methylated amorphous SiO2 (a model of SiOCH), with 2.8 Si-CH3 and 1.4 OH per nm², reaction O-[C6H15Si]* + Ru(EtCp)2 → O-Ru(EtCp)* + [C6H15Si]EtCp (Ru(EtCp)2 = bis(ethylcyclopentadienyl)ruthenium) at a full inhibitor layer of butyl(dimethylamino)dimethylsilane (bound by SiMe2(nBu)(NMe2) + H* → SiC6H15* + C2H7N; 0.7 per nm²), 1.45 nm² cell, gas at 10 Pa by transition-state theory on optB88-vdW//r2SCAN+rVV10 (remark: not checked against measurements; a higher saddle may lie on the way; from a constrained structure, not a true saddle; one patch of a glass that a learned potential made; the slab may have a lower form; with estimated vibrations) -> log10 of the net rate per site in s⁻¹ at 150 °C, for this reaction in the absence of competing ones -37.0, log10 of the net rate per site in s⁻¹ at 250 °C, for this reaction in the absence of competing ones -29.1, log10 of the net rate per site in s⁻¹ at 350 °C, for this reaction in the absence of competing ones -24.0